[r2SCAN+rVV10] a free-standing (001) film of 6 cation layers cut from polar orthorhombic (Pca21) HfO2, polar axis c, 1×2 cell, with 2 × (OH⁻ added on the positive face and H⁺ added on the negative face), doped with 1 Be for Hf and 1 O vacancy per 52 Å² cell, dopants in the middle layers (remark: not checked against measurements; the doped film is only metastable): average ECN of Be = 3.0, average Be bond length = 1.554 Å, average net Bader charge per Be atom = 1.73 e, separation of the closest Be–V_O pair = 3.06 Å, average change in the vectors between bonded atoms far from any dopant = 0.10 Å
[r2SCAN+rVV10] unsupported (101̄0) nanosheet of 6 cation layers taken from the wurtzite polymorph of ZnO (P6_3mc), 2×1 slab, coverage of 2 H₂O per 34 Å² on each face (remark: not checked against measurements): interlayer spacing between cation layers 1 and 2 (numbered from the surface, averaged over both faces) = 2.816 Å, interlayer spacing between cation layers 2 and 3 (numbered from the surface, averaged over both faces) = 2.802 Å, interlayer spacing between cation layers 3 and 4 (numbered from the surface, averaged over both faces) = 2.800 Å
[r2SCAN+rVV10] the fcc Rh(111) / one sheet of h-BN / fcc Rh(111) junction, listed from the bottom up, matched at 13:16:13 surface cells, strained by up to 1.8%, each crystal's close-packed rows turned from the last one's by 14° then 14°, the two leads aligned, taking the sheet's zigzag rows (remark: an idealized interface; a layer is distorted or partly rebuilt): net Bader charge of the lower Rh normalized to interface area = 0.3 e/nm², net Bader charge per area of the h-BN = -0.5 e/nm², upper rhodium net Bader charge per unit area = 0.2 e/nm²
[r2SCAN + Boltzmann transport] LuPdIn (No. 189) (remark: this method missed its lab check; the phonons aren't converged): ρ_ph along the a axis at 673 K = 117 μΩ-cm, phonon-limited electrical resistivity along c at 673 K = 55.1 μΩ-cm, orientationally averaged phonon-limited resistivity at 673 K = 85.3 μΩ-cm
[PBEsol on r2SCAN+rVV10 geometries] Te substituting for Hf at the 180° domain wall on (010) in ferroelectric orthorhombic (Pca2_1) Hf₀.₅Zr₀.₅O₂, for a defect in the 0 charge state at (0, 0, 0) of the nonpolar parent cell, one per 53 Å² of Pbca-like wall, tetragonal distortion inverted, polar layers in registry, cation layers alternating along c (remark: not checked against measurements): defect–wall interaction energy, with attraction counted as positive = 0.027 eV, abs(E_domain 1 − E_domain 2) of the defect = 0.000 eV
[r2SCAN+rVV10] clean NiSi(010) (Pnma setting, b the shortest axis), Sn atom (bonded to 4 Cl, and to Si of the surface) of intact adsorbed SnCl4, adsorbed at a surface density of 0.89 × 10¹⁴ per cm² (remark: the thin slab distorts; the surface is metastable, as it has a lower form; partly dissociated, with a bond stretched by over 18%; at best metastable, as a reacted form is lower): distance from Sn to its nearest bonded Cl neighbour = 2.35 Å, largest bond length d(Sn–Cl) = 2.80 Å, r(Sn_ads–Si_surf) = 2.74 Å, height z (z = 0 at the top heavy atom of the adsorbate-free surface) = 2.3 Å
[LDA on r2SCAN+rVV10 geometries] ferroelectric o-phase (Pca21) Hf₀.₅Zr₀.₅O₂ (111) layer between two grounded Ru (0001) contacts, 6 cation planes thick, ordered alloy, hcp Ru strained to fit the film, abrupt single-domain model, polarization counted from cubic fluorite, with Al in place of all the outermost cations and 1/2 O removed for each outermost cation at its top interface, polarized toward the top interface (remark: the same calculation in HSE06 missed its lab check): electron injection barrier at the electrode from which the polarization points away = 1.48 eV, electron barrier Φ_e at the interface with positive bound polarization charge = 1.49 eV, p-type SBH (polarization away from the interface) = 2.51 eV, p-type SBH (polarization into the interface) = 2.51 eV
[harmonic transition-state theory on r2SCAN+rVV10//rev-vdW-DF2] the reaction CH3C(CH)C(CH2)(CH3)O* + O* → CH3C(C)C(CH2)(CH3)O* + OH* on Ru(0001) (remark: the same calculation in rev-vdW-DF2 missed its lab check on barriers): log10 k_fwd (s⁻¹ per site, unit coverages) at 200 °C = -1.5, log10 k_fwd (s⁻¹ per site, unit coverages) at 300 °C = 1.1, log10 k_fwd (s⁻¹ per site, unit coverages) at 400 °C = 3.0, log10 of the reverse rate constant in s⁻¹ at 300 °C, per site at unit coverages = 2.6
[r2SCAN ΔSCF] beta-gallium(III) oxide, pair made of a Cl-for-O substitution and a N-for-O substitution, charge 0, on the O site with 3 Ga at 1.84 to 1.94 Å and the O site with 4 Ga at 1.87 to 2.07 Å, atom: Ga with 4 O at 1.94 to 2.06 Å, 1 N at 1.96 Å and 1 Cl at 2.44 Å, 2.0 Å from the defect (remark: such values missed their lab check, which had only other elements): Ga 2p binding energy shift with respect to the corresponding site in the pristine bulk = -0.13 eV, Ga 2p core-level shift with respect to the site-averaged pristine bulk value = -0.18 eV, initial-state contribution to the Ga 2p core-level shift relative to the same site in the perfect crystal = 0.06 eV, final-state contribution to the Ga 2p core-level shift relative to the same site in the perfect crystal = -0.19 eV
[r²SCAN] amorphous indium gallium zinc oxide with an atomic ratio of In:Ga:Zn = 10:1:1, O atom (bonded to 3 In and 1 Zn; 3.58 Å from the defect) at an O vacancy holding one H (charge -1; as H on metal; the missing O was bonded to 2 In and 1 Ga; nearest metals Ga at 2.0 Å, In at 2.7 Å, In at 3.0 Å, In at 3.1 Å and In at 3.4 Å) (remark: not checked against measurements; a learned potential made the glass; it may ionize in a larger cell; metals trap two of the electrons, and in HSE06 such forms are almost never as stable as charge +1; includes a lasting rearrangement of the glass; without the cell's charged background, about 0.2 eV higher per unit of positive charge; with the core hole its sign may differ): O 1s binding energy shift in the initial-state approximation, relative to the O mean in the pristine film = -0.09 eV, initial-state ΔBE(O 1s) vs. the same atom without the defect = -0.13 eV
[PBE0-D3(BJ)//ωB97X-D3(BJ)] the gas-phase ion-pair formation e⁻ + IF6 → IF5⁺ + F⁻ + e⁻ (remark: not checked against measurements): thermochemical threshold at 0 K = 10.42 eV
[r2SCAN+rVV10] tetragonal (P42/nmc) ZrO2 with N on 3.12% of the anion sites and compensating vacancies on 1.56% of the O sites, clamped to the polar phase's (001) plane at +2% biaxial strain, in its own lowest orientation, Zr32O61N2 cell (remark: the tetragonal cell is distorted, and is tetragonal only on average): ECN(Zr) = 6.4, average bond length of Zr = 2.135 Å, ECN(O) = 3.3, average bond length of O = 2.137 Å, ECN(N) = 3.5, average bond length of N = 2.124 Å
[PBEsol on HSE06 geometries] aluminum nitride, pair made of an Al vacancy and a N vacancy, charge +3, spin 3/2, about Cs symmetry, nucleus: N with 4 Al at 1.89 Å, 2.88 Å from the atom with the most spin, mean of 2 alike (remark: a state with opposed spins is lower; the ground state is unsure): isotropic hyperfine parameter A_iso of ¹⁴N = 0.89 MHz, nitrogen-14 anisotropic hyperfine parameter (A∥ − a)/2 = 1.14 MHz, quadrupolar coupling constant C_Q for nitrogen-14 = 0.38 MHz, Voronoi spin population of the atom = 0.064 electrons
[LAK on r2SCAN geometries] amorphous In-Ga-Zn oxide (In:Ga:Zn = 5:1:6), H atom (neighbours Zn at 1.86 Å (which has 4 O), In at 1.98 Å (4 O), In at 2.23 Å (6 O); nearest O at 2.44 and 2.57 Å) at interstitial H (charge -1; as H on metal; nearest metals Zn at 1.9 Å, In at 2.0 Å, In at 2.2 Å, Zn at 3.2 Å and Ga at 3.3 Å) (remark: such values missed their lab check, which had only other elements; a learned potential made the glass; usually not the lowest form at this charge): ²H quadrupolar coupling constant (C_Q) = 0.040 MHz, η (EFG) = 0.71
[rev-vdW-DF2] the reaction Al(C2H5)3* + RuF5* → Al(C2H5)3F* + RuF4* on Al-terminated RuAl(100) (remark: this method missed its lab check; a lower minimum lies just before the saddle; only an estimate, as no saddle converged; further bonds break past the saddle): ΔE‡ from the separately adsorbed reactants = 0.23 eV
[LDA] zinc and hafnium co-doped AlN, rocksalt phase, at 16.7% and 16.7% of the cation sites, respectively, zero stress, one Al₃₂Zn₈Hf₈N₄₈ special quasirandom structure (SQS) (remark: not checked against measurements): a-axis length = 4.167 Å
[ωB97M-V/SMD//B3LYP-D4 with no outer waters] aqueous conversion of [CoF4(H2O)2]⁻ (octahedral, singlet) to [CoF4(H2O)2]⁻ (octahedral, quintet) (remark: not checked against measurements): change in standard Gibbs free energy at 25 °C = -13.4 kJ/mol
[r2SCAN+rVV10] wurtzite AlN(0001) thin film sandwiched between IrAl(110) electrodes under short-circuit conditions, 8 cation planes thick, CsCl-type IrAl strained to fit the film, abrupt single-domain model, polarized from bottom to top, with one N moved from the film's outermost layer into the electrode at the bottom interface, one per 83 Å², neutral cell, planes counted from the interface that the polarization points away from (remark: not checked against measurements; the electrode is strained by up to 5.8%; an electrode reconstructed): defect-induced band-edge shift in cation plane 1 (referenced to E_F) = -0.03 eV, defect-induced band-edge shift in cation plane 2 (referenced to E_F) = -0.04 eV, defect-induced band-edge shift in cation plane 3 (referenced to E_F) = -0.03 eV, defect-induced band-edge shift in cation plane 4 (referenced to E_F) = -0.02 eV, defect-induced band-edge shift in cation plane 5 (referenced to E_F) = -0.02 eV, defect-induced band-edge shift in cation plane 6 (referenced to E_F) = -0.01 eV
[rev-vdW-DF2//r2SCAN+rVV10] bare In0.5Ga0.5As(110), etch step *InCl2 + Cl2(g) → *InCl2-Cl + Cl (on 1 As and 1 In) (Cl2 splitting its Cl-Cl bond; once the site has reacted with 2 Cl2), 1.46 nm² cell (remark: not checked against measurements; a surface atom is also pulled from its site; the alloy is an ordered stand-in; the reacting atom has left the lattice): energy of reaction, separated reactants to product = -1.82 eV
[r2SCAN ΔSCF on r2SCAN+rVV10 geometries] non-crystalline HfO₂ carrying 6.7 OH per nm² of surface, surface Hf atom (bonded to 6 O, and to Br of the adsorbate; 3.1 Å below the adsorbate-free surface's top heavy atom) beside intact adsorbed HfBr4, adsorbed at a surface density of 0.84 × 10¹⁴ per cm² (remark: its lab check passed, but had no case like this; one small patch, and a learned potential made the glass; less sure for a transition metal in a compound): ΔBE(Hf 4f7/2) vs. the substrate peak = 0.49 eV, initial-state component of the Hf 4f7/2 binding energy shift with respect to the substrate line = 0.50 eV, relaxation contribution to the Hf 4f7/2 chemical shift with respect to the substrate peak = -0.01 eV
[TASK on r2SCAN+rVV10 geometries] short-circuited metal-ferroelectric-metal capacitor of P4mm BaTiO₃(001) with SrO-terminated SrRuO₃(001) as the metal, 17 cation planes thick, ending in TiO2, cubic perovskite SrRuO3 strained to fit the film, abrupt single-domain model, with Hf in place of all the outermost cations at its top interface, polarized toward the top interface (remark: not checked against measurements): top-interface n-type SBH change from its stoichiometric value = 0.03 eV
[PBEsol + Boltzmann transport with a constant mean free path] pyrite-type platinum dibismuthide, r²SCAN geometry (remark: not checked against measurements; without dispersion, so weakly bound layers or chains may lie too far apart): orbital magnetoresistance with the field perpendicular to the current (three-axis average, field × mean free path = 100 T nm) = 4.6 %, orbital magnetoresistance with the field perpendicular to the current (three-axis average, field × mean free path = 1000 T nm) = 130 %, orbital magnetoresistance with field parallel to current (average of three axes, B times mean free path = 100 T nm) = 2.0 %, orbital magnetoresistance with field parallel to current (average of three axes, B times mean free path = 1000 T nm) = 30 %
[HSE06-D3(BJ)//r2SCAN+rVV10 with a ωB97M-V cluster correction] hydroxylated (101) face of α-cristobalite (SiO₂) bearing 4.9 Q³ silanols per nm², etch step (*CH2)SiF2(CH3) + H2O(g) → *CH3 + SiF2(CH3)(OH)(g) (H2O breaking the last Si-C back bond), A_cell = 1.63 nm² (remark: r2SCAN+rVV10 missed its lab check on barriers): intrinsic activation barrier (referenced to the adsorbed reactants) = 2.43 eV, barrier height relative to the separated reactants = 1.73 eV, backward activation energy E_a,b (adsorbed products as reference) = 2.81 eV
[r2SCAN + harmonic transition-state theory] a Ge dangling bond (backed by two Si and one Ge) near the interface of SiO2 on relaxed Si0.25Ge0.75(001), 1.4 Å into the Si0.25Ge0.75 from interface 1, total charge 0, reaction: Ge• + H2O → Ge-OH + H (remark: one path at one site in one model; the released atom ends up bonded, not free; only H's modes are counted; no tunnelling; not checked against measurements): k_H/k_D for the forward reaction at 125 °C = 6.8, k_H/k_D for the forward reaction at 400 °C = 3.1, factor by which the reverse reaction is faster with hydrogen than with deuterium at 125 °C = 2.5, factor by which the reverse reaction is faster with hydrogen than with deuterium at 400 °C = 1.8
[r²SCAN] gallium(III) arsenide, As on the Ga site, most stable configuration of each charge state: (+2/+1) level relative to the valence band maximum = 0.18 eV, pressure coefficient of ε(+2/+1) − E_V = 8 meV/GPa, pressure dependence of the (+2/+1) level depth below E_C, d(E_C − E_T)/dP = 103 meV/GPa
[LAK + defect scattering theory] tungsten (No. 229), Mo on a lattice site (remark: spin-orbit coupling would change it): specific residual resistivity (dilute limit) = 0.096 μΩ cm per at.%
[r²SCAN] amorphous gallium-zinc oxide (5:1 Ga:Zn), O atom (bonded to 2 Ga; to 3 Ga without the defect; 1.85 Å from the defect) at an O vacancy (charge +2; the missing O was bonded to 4 Ga; nearest metals Ga at 1.9 Å, Ga at 2.1 Å, Ga at 2.2 Å, Ga at 2.4 Å and Ga at 3.6 Å) (remark: such values missed their lab check; a learned potential made the glass): NQCC C_Q for ¹⁷O = 4.93 MHz, η (EFG) = 0.88
[ωB97M-V//ωB97X-D3(BJ)] gaseous La(SMe)3, name: tris(methanethiolato)lanthanum: S(3p) character of the hole left by vertical ionisation = 87 %, H(1s) character of the hole left by vertical ionisation = 6 %, La(5d) character of the hole left by vertical ionisation = 4 %, rms radius of the hole orbital for vertical ionization = 2.1 Å
[r2SCAN with HSE06 band edges] rutile GeO2 (P42/mnm), interstitial Ta (remark: a lower state may be missing; spin-orbit coupling matters here, and is left out; less sure for a partly filled d or f shell; an unsure finite-size correction; the host's gap may be too narrow): (+5/+3) level relative to the valence band maximum = 2.01 eV, (+5/+3) level's depth below the conduction band minimum = 1.75 eV, (+3/+1) level relative to the valence band maximum = 3.40 eV, (+3/+1) level's depth below the conduction band minimum = 0.36 eV
[harmonic transition-state theory on rev-vdW-DF2] elementary step SiHN(C(CH₃)(NCH₃))(CH₃)* → SiH* + Me-amd* over Ni-terminated δ-Ni₂Si(100) in the b < a < c setting, Me-amd: N,N'-dimethylacetamidinate (remark: this method missed its lab check on barriers): log₁₀ of the forward rate constant k_f (s⁻¹) at 200 °C = 5.2, log₁₀ of the forward rate constant k_f (s⁻¹) at 300 °C = 6.5, log₁₀ of the forward rate constant k_f (s⁻¹) at 400 °C = 7.5, log10 of the reverse rate constant in s⁻¹ at 300 °C, per site at unit coverages = 8.6
[LAK on r2SCAN geometries] amorphous indium gallium zinc oxide with an atomic ratio of In:Ga:Zn = 4:1:1, Zn atom (bonded to 4 O at 1.97 to 2.02 Å), no defects, quench #1 (remark: such values missed their lab check; a learned potential made the glass): ⁶⁷Zn quadrupolar coupling constant C_Q = -10.6 MHz
[LAK ΔSCF on r2SCAN geometries] amorphous indium gallium zinc oxide with an atomic ratio of In:Ga:Zn = 3:1:1, Ga atom (neighbours O at 1.86, 1.87, 1.93, 1.98 and 2.05 Å; nearest metal In at 3.00 Å), no defects, quench #2 (remark: not checked against measurements; a learned potential made the glass): ΔBE(Ga 2p) relative to the Ga mean in the defect-free film = -0.26 eV